Computed values

PBEsol run on AgCrSTe (#8) finished: largest on-site spin moment = 2.652 μ_B
RPBE run on TiNbO₄ (#113), neutral titanium-on-niobium antisite (Ti_Nb), 24-atom cell, chemical potentials of the pure elements (remark: doubtful: it includes the strain energy of another functional's geometry) finished: defect formation energy = -1.7 eV
PBEsol run on Si₄Ge₃Sn (#8), neutral germanium-on-tin antisite (Ge_Sn), calculated in a cell of 32 atoms finished: average outward displacement of the defect's nearest neighbors = -0.117 Å, largest atomic shift in the host crystal = 0.143 Å
PBE run on WMoN₂ (#156) finished: density of states N(E) averaged over approximately E_F ± 0.4 eV = 0.393 states/eV per atom